We ran LDA on Sb_Cr in chromium silicon telluride (space group R-3) (1 in 6) and found that its net μ_spin per cell is 15 μB and its highest spin magnetic moment among all atomic sites is 3.522 μB.

When Sb substituting for Ge (site 2 of 2) in GeSi2N4 (space group Pm) (1 in 4) is calculated with PBEsol+D3(BJ), the net μ_spin per cell is 0.960 μB and the highest spin magnetic moment among all atomic sites is 0.158 μB.

When V_Cd (q = 0) in HgCdS₂ (space group R3m) (28-atom cell) is calculated with r2SCAN+rVV10 (remark: doubtful: the moment doesn't fit the electron count, so bands are partly filled on this k-mesh), the net μ_spin per cell is 0.705 μB and the highest spin magnetic moment among all atomic sites is 0.069 μB.

We ran PBE on In_Cd in cadmium aluminum selenide (space group I4₁/amd) (1 in 4) (remark: doubtful) and found that its net μ_spin per cell is 0.000 μB and its highest spin magnetic moment among all atomic sites is 0.000 μB.

We ran LDA on As_Ge (site 5 of 6) in Sn₅SiGe₆ (space group P3m1) (5.56% As) (remark: doubtful) and found that its net μ_spin per cell is 0.000 μB and its highest spin magnetic moment among all atomic sites is 0.000 μB.

When Ga_As (q = 0) in CuAu-ordered AlGaAs₂ (32-atom cell) is calculated with LDA (remark: doubtful), the net μ_spin per cell is 0.121 μB and the highest spin magnetic moment among all atomic sites is 0.016 μB.

We ran PBEsol on B_S (q = 0) (site 1 of 3) in Na₃K₃B₂S₆ (space group P-1) (28-atom cell) and found that its net μ_spin per cell is 1 μB and its highest spin magnetic moment among all atomic sites is 0.075 μB.

When In_As (q = 0) in Ga₂In₂P₃As (space group R3m) (32-atom cell) is calculated with PBEsol (remark: doubtful), the net μ_spin per cell is 0.199 μB and the highest spin magnetic moment among all atomic sites is 0.030 μB.

We ran PBE on Rb_Sr in BaSrSbVO₆ (space group F-43m) (1 in 4) and found that its net μ_spin per cell is 7.003 μB and its highest spin magnetic moment among all atomic sites is 1.582 μB.

We ran HSEsol on Sb_Si (4-fold site) in Si₃Se₂O₄ (space group C2) (1 in 9) (remark: doubtful) and found that its net μ_spin per cell is 0.000 μB and its highest spin magnetic moment among all atomic sites is 0.000 μB.

When Te_I (next to 6 Na) in Na₃KI₄ (space group Pm-3m) (1 in 16) is calculated with optB88-vdW, the net μ_spin per cell is 1 μB and the highest spin magnetic moment among all atomic sites is 0.728 μB.

We ran PBEsol+D3(BJ) on Sb_Mg in chalcopyrite SnMgAs₂ (space group I-42d) (1 in 8) (remark: doubtful) and found that its net μ_spin per cell is 0.240 μB and its highest spin magnetic moment among all atomic sites is 0.022 μB.

We ran PBEsol on V_In (q = 0) in In₂AsP (space group P-4m2) (32-atom cell) (remark: doubtful: the moment doesn't fit the electron count, so bands are partly filled on this k-mesh) and found that its net μ_spin per cell is 0.895 μB and its highest spin magnetic moment among all atomic sites is 0.086 μB.

We ran PBEsol on a neutral Rb vacancy in RbAlSiO4 (space group P63) (42-atom cell) and found that its net μ_spin per cell is 1 μB and its highest spin magnetic moment among all atomic sites is 0.061 μB.

We ran r2SCAN+rVV10 on Hᵢ (q = 0) in GeSi₅ (space group P3m1) (24-atom cell) (remark: doubtful: the moment doesn't fit the electron count, so bands are partly filled on this k-mesh) and found that its net μ_spin per cell is 0.726 μB and its highest spin magnetic moment among all atomic sites is 0.118 μB.

When V_Ge (q = 0) (site 1 of 6) in SnSi₅Ge₆ (space group P3m1) (36-atom cell) is calculated with PBEsol (remark: doubtful: the moment doesn't fit the electron count, so bands are partly filled on this k-mesh), the net μ_spin per cell is 0.726 μB and the highest spin magnetic moment among all atomic sites is 0.068 μB.

When O_N in Al₂NP (space group P3m1) (1 in 9) is calculated with PBEsol (remark: doubtful), the net μ_spin per cell is 0.481 μB and the highest spin magnetic moment among all atomic sites is 0.050 μB.

We ran PBEsol on V_Ga (q = 0) in gallium(III) phosphide (32-atom cell) (remark: doubtful: the moment doesn't fit the electron count, so bands are partly filled on this k-mesh) and found that its net μ_spin per cell is 1.889 μB and its highest spin magnetic moment among all atomic sites is 0.150 μB.

When V_As (q = 0) (site 1 of 6) in AlIn₂As₃ (space group P3m1) (48-atom cell) is calculated with PBE+D3(BJ) (remark: doubtful: the moment doesn't fit the electron count, so bands are partly filled on this k-mesh), the net μ_spin per cell is 0.778 μB and the highest spin magnetic moment among all atomic sites is 0.040 μB.

When I_Te (site 5 of 6) in a sheet of BiSb₃Te₆ (1 in 12) is calculated with PBE+D3 (remark: doubtful), the net μ_spin per cell is 0.165 μB and the highest spin magnetic moment among all atomic sites is 0.024 μB.

We ran PBE on N_O (site 3 of 4) in ZnMg₅O₆ (space group P2/m) (8.33% N) and found that its net μ_spin per cell is 0.999 μB and its highest spin magnetic moment among all atomic sites is 0.394 μB.

When N substituting for O in ilmenite-type LiAsO3 (space group R-3) (1 in 24) is calculated with r2SCAN, the net μ_spin per cell is 1 μB and the highest spin magnetic moment among all atomic sites is 0.614 μB.

When Si_P (q = 0) (site 3 of 3) in a sheet of silicon phosphide (36-atom cell) is calculated with PBEsol+D3, the net μ_spin per cell is 1 μB and the highest spin magnetic moment among all atomic sites is 0.192 μB.

We ran r2SCAN on Ga_Cd in Al₂CdTe₄ (space group I4₁/amd) (1 in 4) (remark: doubtful: the moment doesn't fit the electron count, so bands are partly filled on this k-mesh) and found that its net μ_spin per cell is 0.551 μB and its highest spin magnetic moment among all atomic sites is 0.096 μB.